Task: estimate the DFT (PBE) result for Ru3PtNi3Ge4 in #156 (-2.25% (0001) biaxial strain, out-of-plane dimension fixed).
Answer: computed VBM–CBM gap 0.00 eV

Q: What does RPBE+D3 give for Ga4TeSe3 in #156 (-3% (0001) biaxial strain, out-of-plane dimension fixed)?
A: The computed VBM–CBM gap is 0.71 eV.